Calculated properties

formula, space group, functional, imaginary part of the dielectric constant due to interband transitions at 0.5 eV, imaginary part of the dielectric constant due to interband transitions at 0.75 eV, imaginary part of the dielectric constant due to interband transitions at 1 eV, imaginary part of the dielectric constant due to interband transitions at 1.25 eV, imaginary part of the dielectric constant due to interband transitions at 1.5 eV, imaginary part of the dielectric constant due to interband transitions at 2 eV
orthorhombic Ta4Mo3Pt, No. 47, r2SCAN meta-GGA, 61, 45, 43, 44, 40, 36